| formula | space group | case | functional | remark | result |
|---|---|---|---|---|---|
| LaY3O6 (lanthanum yttrium oxide) | C2, no. 5 | - | r2SCAN | signs depend on the cell's orientation | d34 -0.5 pC/N; d36 0.1 pC/N |
| MgP4 (magnesium phosphide) | P21/c, no. 14 | absolute temperature 600 K | r2SCAN | - | median mean free path of heat-carrying phonons 22 nm; median group speed of heat-conducting phonon modes 3.4 km s⁻¹; median τ_ph (heat carriers) 5.7 ps |
| BaAl4O7 | Pmn21 | - | r2SCAN | - | d_NN(Al–O) 1.73 Å; d_NN(Ba–O) 2.66 Å |
| Gd3ScO6 (gadolinium scandium oxide) | R-3, no. 148 | absolute temperature 300 K | r2SCAN | - | frequency at 50% cumulative lattice thermal conductivity 52 1/cm; frequency at 90% cumulative lattice thermal conductivity 107 1/cm |